Crystal & Space group & Case & Method & Remark & Result \\
\hline
Ge₄Si₅Sn₃ & Pm & arsenic substituting for germanium (next to 2 Ge and 2 Si), 1 out of 8 & DFT-LDA & - & D(E) averaged from about 0.4 eV below to about 0.4 eV above E_F 0.141 states/eV per atom \\
Al₂Au₄Mn & I4/mmm & magnesium substituting for manganese, 1 out of 4 & HSE & doubtful: it relaxed to a cell whose proportions differ from the given one's by over 8% & D(E) averaged from about 0.4 eV below to about 0.4 eV above E_F 0.293 states/eV per atom; electron spin polarization in an energy window around E_F -0.88 %; total magnetic moment per cell 4.815 μ_B; largest single-site spin moment (m_max) 4.433 μ_B \\